First-principles data

1. Mn5CoN4 in P4/mmm, no. 123: r2SCAN, with independent particles film k at 193 nm 1.61, refractive index n of the film at 193 nm 1.62
2. Co3AlO6 in R3, temperature: 300: Boltzmann equation in the hybrid HSE06 directionally averaged HSE06 κL at 300 K 67.7 W/m-K, phonon thermal conductivity κph in the direction where it is lowest, from the Boltzmann equation with HSE06 at 300 K 64.45 W/m-K, ratio of κL along the most conductive direction to that along the least conductive at 300 K (Boltzmann transport, HSE06) 1.15, mean frequency-normalised phonon linewidth at 300 K from HSE06 Boltzmann transport 0.33 %, proportion of lattice thermal conductivity due to interband phonon tunnelling at 300 K (Boltzmann transport, HSE06) 0.21 %
3. ZrAl8C7 in R-3m: DFT-HSE06 enthalpy of formation -0.28 eV per atom
4. Ga2Nb5Si in I4/mcm, no. 140: DFT-PBEsol K0 190 GPa
5. Co2O3 in Pbcn, no. 60, (100) surface plane, treated as non-magnetic: DFT-r2SCAN VBM depth below vacuum 5.34 eV
6. Ni5O6 in C2/m: r2SCAN+U V/N 9.6 Å³/atom
7. HgAsO2 in P21/c: Meep, on r2SCAN+rVV10 with the gap of HSE06 polarization extinction ratio (PER) of the wire grid at 193 nm 27.5 dB, wire-grid transmittance T at λ = 193 nm 28 %
8. MoTe2 in R-3m, no. 166, temperature: 600, bands: hse06, carriers: holes, doping: 19: AMSET without the carriers' screening of phonons (r2SCAN's bands fitted to HSE06's, with spin-orbit coupling) Seebeck coefficient calculated with AMSET at 600 K and a hole concentration of 10¹⁹ cm⁻³ 463 μV K⁻¹, p-type PF_max (AMSET, 600 K) 49.1 μW/(cm K²), (S²σ)_max for hole doping along the highest-PF axis (AMSET, T = 600 K) 72.4 μW/(cm K²), AMSET p-type PF_best/PF_worst at 600 K and the optimal doping for the best axis 30.5, dimensionless figure of merit at 600 K, optimized over hole concentration, for an assumed phonon thermal conductivity 1.68